transition-state theory on rev-vdW-DF2//r2SCAN+rVV10 predicts that the reaction O-H* + Ru(EtCp)2 → O-Ru(EtCp)* + EtCpH (Ru(EtCp)2 = bis(ethylcyclopentadienyl)ruthenium) at a full inhibitor layer of pyridine (bound by pyridine + H* → C5H6N*; 1.4 per nm²), less one molecule per cell, on amorphous TiO2 with 4.1 OH/nm² (supercell area 1.46 nm², p_gas = 10 Pa) (remark: not checked against measurements; one patch of a glass that a learned potential made; with estimated vibrations) has an Arrhenius activation energy referenced to the adsorbed state at 250 °C of 1.69 eV, a log10 of the surface reaction rate constant relative to the adsorbed state, k in s⁻¹, T = 250 °C of -3.3, a log10 of the back-reaction rate constant in s⁻¹ at 250 °C of 8.0, an E_a,des of the gaseous product at 250 °C (Arrhenius) of 0.72 eV, a log10 of the first-order rate constant for desorption of the gaseous product in s⁻¹ at 250 °C of 11.3 and a log10 γ (γ = reaction probability per collision) at 250 °C of -14.9.
rev-vdW-DF2 gives the band of the antisymmetric Si-H stretch of SiH2 bonded to C and Si (one mode per cell) at the reacting site before the step SiH2CH3* → SiH* + CH4(g) (at two bonded surface atoms (Si-SiH2CH3 and Si-H)) on otherwise H-covered Si(110) (1.3 nm² cell) a ⟨d⟩ of the stretching bonds of 1.497 Å.
rev-vdW-DF2 predicts that an unsupported puckered GeSe monolayer with two adjacent Se atoms removed from the same plane (remark: the same atoms are lower as another defect; not checked against measurements) has a charge-neutral formation energy relative to the elemental solid of Se of 3.40 eV, a neutral-state formation energy at the Ge-rich chemical potential limit of 2.82 eV and a neutral-state formation energy at the Se-rich chemical potential limit of 3.40 eV.
LAK on r2SCAN geometries predicts that an H atom (neighbours Zn at 1.71 Å (which has 3 O), Zn at 1.82 Å (4 O), Zn at 2.12 Å (4 O); nearest O at 2.51 and 2.62 Å) at interstitial H (charge 0; as H on metal; nearest metals Zn at 1.7 Å, Zn at 1.8 Å, Zn at 2.1 Å, Zn at 3.0 Å and Zn at 3.1 Å) in amorphous In-Zn mixed oxide with a molar In-to-Zn ratio of 1:5 (remark: a learned potential made the glass; the structure isn't a minimum in HSE06; this form is never the stable one in HSE06) has an isotropic part of the ¹H hyperfine tensor of 427 MHz, a ¹H HFCC (smallest-magnitude principal component) of 425 MHz, an intermediate-magnitude principal value of the ¹H hyperfine tensor of 427 MHz and a ¹H hyperfine interaction along the principal axis of strongest coupling of 430 MHz.
RPBE//rev-vdW-DF2 gives NH(ads) on HfN(100) with Hf/N termination (remark: the same calculation in rev-vdW-DF2 missed its lab check; the program warned about an electronic state) a formation energy relative to NH3(g) and H2(g) of 0.00 eV.
scalar-relativistic PBE0 predicts that an isolated pair of neutral Si atoms (lowest electronic state found, head-on collision, by centre-of-mass energy) (remark: not checked against measurements) has a closest-approach distance at 1000 eV of 0.3918 Å and a closest-approach distance at 3000 eV of 0.2385 Å.
DD-r2SCAN predicts that a substitutional Cu impurity at the In site in bixbyite In2O3 (at the In site with 6 O neighbors (average distance 2.19 Å), spin moment 2 μB in the 0 charge state and 1 μB in the -1 charge state, with the 0 charge state in a metastable structure) (remark: such barriers missed their lab check, and real ones can be far lower) has a Marcus barrier for conduction-band electron capture by the 0 charge state of 0.12 eV.
rev-vdW-DF2 predicts that gaseous Ni(C4H10O2PS2)2 (C4H10O2PS2 has SMILES CCOP(=S)([S-])OCC) (from the crystal with space group P21/c, 2 formula units per primitive cell) has a magnitude of the molecular dipole of 0.00 D, a harmonic frequency of the softest vibrational mode of 7 cm⁻¹ and an average length of the Ni–S bonds of 2.222 Å.
HISS predicts that nitrogen substituting for oxygen in amorphous indium gallium zinc oxide (In:Ga:Zn = 2:1:3) (site-averaged) (remark: a learned potential made the glass; not checked against measurements, and a related check on crystals missed; a single hole may be bound too weakly) has an effective correlation energy U_eff of 0.22 eV.
DFT-r2SCAN predicts that an O atom (bonded to 1 In and 3 Zn; 3.62 Å from the defect) at an O vacancy (charge 0; the missing O was bonded to 2 In and 1 Ga; nearest metals Ga at 1.5 Å, In at 1.8 Å, Zn at 3.2 Å, In at 3.3 Å and Zn at 3.4 Å) in amorphous In-Ga-Zn-O (In:Ga:Zn = 5:1:6) (remark: not checked against measurements; a learned potential made the glass; includes a lasting rearrangement of the glass; with the core hole its sign may differ) has an initial-state oxygen 1s core-electron binding energy minus its mean value in the film without defects of -0.05 eV and an initial-state O 1s core-level shift (CLS) from the same atom's binding energy in the pristine structure of -0.11 eV.
RPBE on rescaled r2SCAN geometries gives a freestanding (110) thin film (t = 1.17 nm) of Ta in Im-3m, no. 229 ([001] transport, 5 ML slab, 300 K) (remark: not checked against measurements) a ballistic electrical conductance per unit transverse length of 23.3 G₀/nm, a specific ballistic conductance G_b/A of 1.53 ×10¹⁵ S/m², an area-normalized ballistic conductance relative to bulk of 0.877 and a conductivity relative to bulk at the same constant relaxation time of 0.781.
harmonic transition-state theory on r2SCAN+rVV10//rev-vdW-DF2 predicts that the conversion of adsorbed (CH3)2NNH2 and adsorbed oxygen into adsorbed CH3N(CH2)NH2 and adsorbed OH on Ru(0001) (remark: the same calculation in rev-vdW-DF2 missed its lab check on barriers) has a log10 of the forward rate constant in site⁻¹ s⁻¹ at 200 °C and unit coverages of -1.0, a log10 of the forward rate constant in site⁻¹ s⁻¹ at 300 °C and unit coverages of 1.3, a log10 of the forward rate constant in site⁻¹ s⁻¹ at 400 °C and unit coverages of 3.0 and a common logarithm of the rate constant of the back reaction in s⁻¹ per site, at 300 °C and unit coverages of 3.1.
DFT (LDA) gives O-deficient orthorhombic Pca2_1 Hf0.5Zr0.5O2 with uncompensated vacancies on 3.12% of the O sites (zero external stress, single Hf16Zr16O62 SQS cell, lowest-lying free (unconstrained) switching path found, 32-f.u. cell) (remark: not checked against measurements; a path that begins at a vacancy wasn't tried) an activation barrier for ferroelectric switching of 49.8 meV per formula unit.
r2SCAN-D4//ωB97X-D3(BJ) predicts that the Ni(PH3)⁺ + CO + 2e⁻ channel in electron ionization of gas-phase Ni(CO)(PH3) (remark: not checked against measurements) has a thermochemical threshold at 0 K of 9.18 eV.
DD-RSH-CAM gives Mg on Hf's site in monoclinic HfO2 in P21/c (remark: this charge state isn't settled) a Mg–O nearest-neighbour bond length for charge +2 of 1.97 Å, a distance of the Mg atom from the lattice site, charge +2 of 0.37 Å, a Mg–O nearest-neighbour bond length for charge +1 of 2.00 Å, a distance of the Mg atom from the lattice site, charge +1 of 0.46 Å, a Mg–O nearest-neighbour bond length for charge 0 of 2.03 Å and a distance of the Mg atom from the lattice site, charge 0 of 0.24 Å.
HISS predicts that Al on Ga's site with added H near the interface of amorphous HfO2 on amorphous InGa3Zn2O8 (3.0 Å into the amorphous InGa3Zn2O8 from interface 1) (remark: one site in one model; not checked against measurements) has a defect passivation energy, H2 molecule reference, mid-gap Fermi level of amorphous InGa3Zn2O8 (negative = energy released) of -2.33 eV.
rev-vdW-DF2 gives CN adsorbed on the Si-terminated (112) surface of tetragonal MoSi2 (remark: this method missed its lab check) a formation energy relative to CH4(g), NH3(g) and H2(g) of 2.31 eV.
ωB97M-V//ωB97X-D3(BJ) gives the gas-phase dissociative ionization e⁻ + BEt2Cl → BEtCl + C2H5⁺ + 2 e⁻ (remark: not checked against measurements) a thermochemical threshold at 0 K of 12.40 eV.
spin-polarized r2SCAN+rVV10 on geometries relaxed without spin gives the Cr(111)/w-Al0.75Sc0.25N(0001)/Cr(111) capacitor in short circuit (single-domain ordered alloy film of 8 cation planes, less abundant cation in zigzag chains, atomically sharp contacts to bcc chromium strained to the film) (remark: the same calculation in HSE06 missed its lab check; the electrode is strained by up to 7.1%; an electrode reconstructed; sensitive to spin) a Schottky barrier for electrons Φ_Bn (P away from the contact) of 1.77 eV, an electron SBH at the interface on the head side of the polarization vector of 1.75 eV, a hole barrier height for polarization directed away from the interface of 2.26 eV and a p-type Schottky barrier with polarisation pointing towards the interface of 2.29 eV.
DFT-HSE06 predicts that a stack of monoclinic HfO2(010) between Mo(110) electrodes (the stack's interface 2) (remark: one small model of the interface; this method failed its lab check) has an n-type Schottky barrier height (metal Fermi level to oxide CBM) of 1.50 eV.
transition-state theory on r2SCAN+rVV10 gives (dimethylamino)trimethylsilane adsorbed on amorphous Ta2O5 with 4.7 OH/nm² (supercell area 1.27 nm², p_gas = 10 Pa) (remark: not checked against measurements; one patch of a glass that a learned potential made; the slab has a lower form) a log10 of the equilibrium fractional coverage of the molecular (non-dissociated) precursor state at 250 °C, ignoring its reactions of -4.2.
r2SCAN+rVV10 gives the perovskite phase of BaTiO3 ((001)-oriented film, in-plane lattice constants fixed to those of SrMoO3, space group Cm (No. 8)) (remark: not checked against measurements) an effective coordination number (ECoN) of Ti of 5.2, a maximum titanium offset with respect to its site in the ideal structure of 0.18 Å and a maximum oxygen offset with respect to its site in the ideal structure of 0.04 Å.
DFT-HSE06 gives hydrogen interstitial defect in a-Ga-Zn-O, Ga/Zn = 1/1 (site-averaged) (remark: a learned potential made the glass; not checked against measurements; the RPA puts such levels lower in energy) an E_CBM − ε(+1/-1) (hydride only for q = -1) of -0.34 eV.
PBEsol (partly with r2SCAN force constants) + T-matrix and Boltzmann transport predicts that a substitutional O impurity at the C site in zinc-blende SiC (charge state +1, 1 unpaired electron, free-carrier scattering neglected, defect concentration 1 × 10²⁰ cm⁻³) (remark: the same calculation in r2SCAN missed its lab check on dopants that give free carriers; the defect's scattering is probably a little low; leaves out scattering by the defect's spin or reorientation) has a κ_L reduction at 300 K of 46 % and an added lattice thermal resistivity Δ(1/κ_L) at 300 K of 1.8 m K/kW.
DLPNO-CCSD(T)/CBS//B3LYP-D4 plus ωB97M-V/SMD solvation predicts that the aqueous-phase attack of the OH⁻ ion that cleaves the Si–N bond of SiF3-N(SiH3)2 (a cluster representing silicon nitride) (microsolvated by 3 extra waters, 1 mol/L etchant, associative route) (remark: this method missed its lab check) has a Gibbs free energy of the reactant complex relative to the separated reactants at 25 °C of 37.8 kJ mol⁻¹, a free energy of intermediate 1 (adduct) at 25 °C with respect to the separated reactants of -72.6 kJ mol⁻¹, a ΔG‡(TS2) with respect to the separated reactants for Si–O bond formation at 25 °C of -29.1 kJ mol⁻¹, a free energy of intermediate 2 (an adduct) with respect to the isolated reactants at 25 °C of -30.2 kJ mol⁻¹, a relative Gibbs energy of transition state 3 (Si-N cleavage and 2 H transfers, separated reactants = 0, 25 °C) of 21.1 kJ mol⁻¹ and a Gibbs free energy of the product complex relative to the separated reactants at 25 °C of -94.6 kJ mol⁻¹.
r2SCAN-D4//ωB97X-D3(BJ) predicts that the gas-phase ion-pair formation e⁻ + MoCp2Cl → MoCp2⁺ + Cl⁻ + e⁻ (remark: not checked against measurements) has a thermochemical threshold at 0 K of 5.83 eV.
RPBE//rev-vdW-DF2 predicts that the reaction IrCp(CO)2* → Ir(cyclo[CCHCHCHCH])(CO)2* + H* on Al/Ir-terminated IrAl(110) (remark: this method puts whole depositions too far uphill) has a reaction energy for separately adsorbed reactants and products of -0.03 eV.
r2SCAN-D4/SMD//B3LYP-D4 with no outer waters predicts that the anation of [Cr(H2O)6]³⁺ by HO2⁻ in aqueous medium to yield [Cr(HO2)(H2O)5]²⁺ and H2O (ligand, in any protonation state: peroxide) (remark: the same calculation in ωB97M-V/SMD missed its lab check; the method's mean absolute error on like measurements is 8.8 log units) has a log₁₀ K_bind (25 °C) of 25.6.
r2SCAN+rVV10 on r2SCAN geometries predicts that Ir_i in amorphous Al2O3 (charge state -1, E_F at midgap, averaged over the lowest-energy site of each cell) (remark: not checked against measurements; a learned potential made the glass) has a heat of solution relative to bulk Ir of 4.67 eV and a formation energy with μ_Ir set to the energy of an isolated Ir atom of -2.90 eV.
rev-vdW-DF2 gives the sublimation 1/2 Cu2(C9H19N2O)2(s) → CuC9H19N2O(g) (C9H19N2O has SMILES CCOC(=NC(C)C)[N-]C(C)C) (2 formula units per primitive cell of the P21/c molecular crystal) (remark: this method missed its lab check on differences between like compounds; this functional's sublimation energies depend on the pseudopotentials) a static sublimation energy without vibrational contributions of 303.6 kJ mol⁻¹ and an enthalpy change on sublimation at 298 K of 296.8 kJ mol⁻¹.
PBE0-D3(BJ) predicts that gaseous Nb(iPr)Cl4 has a dipole moment of the molecule, μ of 2.54 D, a HOMO energy, E_HOMO of -8.01 eV, a calculated ΔE_HOMO-LUMO of 4.37 eV, a ZPVE of 257.8 kJ mol⁻¹, a standard-state entropy at 298 K of 474 J/(mol K) and a harmonic wavenumber of the strongest infrared band of 407 cm⁻¹.
transition-state theory on ωB97M-V//r2SCAN+rVV10 predicts that MoO2Cl2 adsorbed on a full inhibitor layer of trimethoxy(phenyl)silane (bound by SiPh(OMe)3 + H* → SiC8H11O2* + CH4O; 2.1 per nm²), less one molecule per cell, on amorphous SiO2 with 4.1 OH/nm² (supercell area 1.45 nm², p_gas = 10 Pa) (remark: not checked against measurements; one patch of a glass that a learned potential made; the reference layer relaxed to a lower form; the slab has a lower form; with estimated vibrations) has a log10 of the equilibrium fractional coverage of the molecular (non-dissociated) precursor state at 400 °C, ignoring its reactions of -6.0.